First-principles data

the RPA on formation and cohesion (on r2SCAN's orbitals) gives N1 Ta1 Ti3 (Pm3̄m, no. 221) (remark: from hcp Ti) a formation energy by the RPA of -0.71 eV per atom. r2SCAN+rVV10 gives antifluorite Na₂O (111) deposited on tetragonal Sr₂TiO₄ (001) a work of separation of 0.469 J/m², a shortest distance across of 2.25 Å and an interface dipole of -0.594 eV. r2SCAN+rVV10 with HSE06 band edges gives rock-salt MgO (100) deposited on hexagonal Al₅C₃N (0001) a valence offset (film less substrate) of -2.54 eV and a conduction offset (film less substrate) of 1.85 eV. r2SCAN+rVV10 gives cubic Fe (110) deposited on cubic C (110) a shortest distance across of 2.05 Å. r2SCAN+rVV10 gives P21/c ZrO2(110) on C2/c CaAl4O7(110) a work of separation of 2.39 J/m², a shortest distance across of 1.73 Å and an interface dipole of 0.0852 eV. a learned potential, on a structure that the potential relaxed and DFT didn't predicts that Ru6 Sb2 Ti5 (I4/mmm, no. 139) has a volume by a learned potential, on a structure that it relaxed and DFT didn't of 15.85 Å³ per atom, a formation energy by a learned potential, on a structure that it relaxed and DFT didn't of -0.624 eV per atom and an energy above rivals by a learned potential, on a structure that it relaxed and DFT didn't of 69 meV per atom. r2SCAN+rVV10 with HSE06 band edges gives monoclinic InTaO₄ (110) deposited on cubic Gd₂O₃ (110) (remark: 4f levels left out) a valence offset (film less substrate) of -0.445 eV and a conduction offset (film less substrate) of -0.478 eV. r2SCAN+rVV10 predicts that R-3m LiPb(10-11) on Fm-3m NaCl(100) has a shortest distance across of 2.57 Å and an interface dipole of 1.09 eV. r2SCAN meta-GGA gives the (112̄1) Hf6 Ru1 Sb2 surface (P6̄2m, no. 189) a surface energy of 1.66 J/m². r2SCAN+rVV10 with HSE06 band edges predicts that F-43m AlP(110) on F-43m BN(110) has a valence offset (film less substrate) of 1.53 eV and a conduction offset (film less substrate) of -2.00 eV. r2SCAN meta-GGA predicts that a (311) slab of high cristobalite (SiO₂) (remark: may be polar) has a surface energy of 1.43 J/m². When SiO2 (amorphous) is measured, the mean surface energy is 0.27 J/m² (surface enthalpy). r2SCAN+rVV10 gives BiTeBr on WSi2N4 a binding energy of 14.0 meV/Å², a spacing of 3.36 Å and an interface dipole of 0.0736 eV. r2SCAN+rVV10 with HSE06 band edges predicts that rhombohedral MgCN₂ (011̄2) deposited on orthorhombic Zn₂SnO₄ (101) [spinel (111)] has a valence offset (film less substrate) of 1.19 eV and a conduction offset (film less substrate) of 3.40 eV. r2SCAN+rVV10 gives Fm-3m Ca(111) on P6/mmm SrAg5(0001) a work of separation of 1.76 J/m², a shortest distance across of 2.85 Å and a contact potential of -0.934 eV. HSE06 with spin–orbit coupling gives the GaAs–AlAs heterointerface, pseudomorphic on AlAs₀.₈₇₅Sb₀.₁₂₅(001) an electron barrier from the first layer into the second of 0.184 eV, a hole barrier from the first layer into the second of 0.602 eV, a calculated first layer's gap of 1.11 eV and a calculated second layer's gap of 1.90 eV. When the interface of AlAs with GaAs is measured, the valence band offset is 0.45 eV (GaAs's edge is the higher, summary of experimental conduction and valence offsets). When the interface of GaAs with AlAs is measured, the conduction band offset is 0.29 eV (AlAs's edge is the higher, 300 K). r2SCAN+rVV10 gives cubic CdS (110) deposited on hexagonal InN (112̄0) a work of separation of 0.896 J/m², a shortest distance across of 2.20 Å and an interface dipole of 0.461 eV. r2SCAN+rVV10 gives Mo(110) on TaN(10−11) (ε-TaN structure) a work of separation of 4.10 J/m², a work of adhesion (at most twice the metal's surface energy) of 4.10 J/m², a contact angle of 77.6 degrees and a spacing of 1.49 Å. r2SCAN+rVV10 predicts that hexagonal BeO (101̄0) deposited on orthorhombic PdP₂O₆ (210) has a work of separation of 0.901 J/m², a shortest distance across of 1.58 Å and an interface dipole of -0.826 eV. r2SCAN+rVV10 gives palmierite-type Sr₃V₂O₈ (0001) deposited on tetragonal AlInP₂ (100) [zincblende (110)] a work of separation of 0.683 J/m², a shortest distance across of 1.79 Å and an interface dipole of -2.93 eV. r2SCAN+rVV10 gives orthorhombic MgSiN₂ (010) deposited on monoclinic AlGa₃N₄ (010) [wurtzite (11-20)] a work of separation of 4.29 J/m², a shortest distance across of 1.78 Å and an interface dipole of -0.719 eV. r2SCAN+rVV10 gives fcc Pd (111) deposited on trirutile MgSb₂O₆ (001) a shortest distance across of 2.05 Å and an interface dipole of -0.773 eV. HSE06 with spin–orbit coupling predicts that the Ga₀.₈₁₂₅In₀.₁₈₇₅P–ZnS heterointerface, pseudomorphic on In₀.₁₂₅Ga₀.₈₇₅P(110) (remark: this method failed a lab check: barrier for electrons) has an electron barrier from the first layer into the second of -0.0926 eV. r2SCAN meta-GGA predicts that L12 ZrAl₃ has an energy given off on taking up solid Al of 0.00 eV per Al atom and a mass that the first step takes up as Al of 0.0 %. r2SCAN+rVV10 gives I41/a CaWO4(001) on Fd-3m Si(100) a work of separation of 0.995 J/m², a shortest distance across of 1.77 Å and an interface dipole of -1.64 eV.